Calculated properties

crystal, space group, case, expt., functional, remark, bulk modulus B_0 [GPa]
ordered CoPtGe0.5Si1.5, "Pm, monoclinic", -, -, SevenNet-l3i5 (machine-learned potential), -, 165
ordered AlP0.5As0.5, "P3m1, trigonal", -, -, DFT-LDA, -, 81
chalcopyrite AlAgS2, -, -, -, PET-OMAD-S (machine-learned potential), -, 71
Y4As3F3, "P2/m, monoclinic", -, -, SevenNet-0 (machine-learned potential), -, 67
Mg3Ag2Te4, P-43m, -, -, PBE+D3(BJ), -, 42
Ti2SnBa3O9, "P4/mmm, tetragonal", -, -, rigid-ion Morse (force field), -, 159
BaSrHf2O6, Fm-3m, -, -, DFT (PBEsol), -, 176
Cd2AsBr, "P3m1, trigonal", -, -, SevenNet-0 (machine-learned potential), -, 12
NbTa2N3, "P-6, hexagonal", -, -, SevenNet-l3i5 (machine-learned potential), -, 266
ordered Ge0.25Si0.75O2, "Immm, orthorhombic", -, -, SevenNet-l3i5 (machine-learned potential), -, 258
ordered In0.5Ga0.25Al0.25O, "P-3m1, trigonal", -, -, DFT (PBEsol), "doubtful: the k-mesh, or the interpolation on it, may be too coarse", 153
NiIr, "P4/mmm, tetragonal", -, -, DFT (r2SCAN), -, 299
hcp Ag, "P6_3/mmc, hexagonal", started as hcp, "Ag (phase not stated): bulk modulus = 103.6 GPa (293 K, cubic, from single-crystal elastic constants)", SCC-DFTB (tight binding), -, 107
VZnO3, "Cmcm, orthorhombic", -, -, MACE-MPA-0 (machine-learned potential), -, 108
BC8 Si, -, -, "bulk modulus = 117 GPa (Si-III (bc8), pressure derivative fixed at 5, compression)", DFT (r2SCAN), -, 93
Nb2CoAlS2, Pm, -, -, PET-OMat-S (machine-learned potential), -, 144
Sb3GaP4, Cm, -, -, DFT (PBEsol), -, 38
Cu3Ge, "Pm-3m, cubic", -, -, DFT (PBE), -, 124
NiPtFe2, "Pmmm, orthorhombic", -, -, PET-OMat-S (machine-learned potential), -, 175
TiSiO4, Fmmm, -, -, rigid-ion Morse (force field), -, 98
L12-ordered Ni3Co, -, -, -, MEAM (force field), -, 196
Pt2GeSi, Pmma, -, -, PET-OMat-S (machine-learned potential), -, 156
ZnCd2Te3, "P3m1, trigonal", -, -, DFT (PBE), -, 38
Hf2SnPtS8, P2/m, -, -, PBE+D3(BJ), -, 41
CuAu-I ordered In0.5Ga0.5As, -, -, -, PBE+D3, -, 57
LaH2F, "P4/mmm, tetragonal", -, -, DFT (PBE), -, 37
Na3As, P63/mmc, -, bulk modulus = 24.5 GPa (α), DFT-LDA, -, 27
Ti3MoN4, Cmmm, -, -, PET-OMat-S (machine-learned potential), -, 287
L12 FePt3, -, -, -, DFT (PBE), not the ground state, 231
IrMnTi2, "P4/mmm, tetragonal", -, -, PET-OMat-S (machine-learned potential), -, 204
LiLaCdP2, Pmmm, -, -, PET-OMat-S (machine-learned potential), -, 58
Cr, Im-3m, -, bulk modulus = 160.2 GPa, MEAM (force field), -, 191